SevenNet-0 (machine-learned potential) run on hcp Cu (P63/mmc), +1.6% biaxial strain in the (0001) plane, other dimensions held finished: strain-induced change in total energy = 5.615 meV per atom, direction-averaged in-plane stress σip (positive for tension) = 4.578 GPa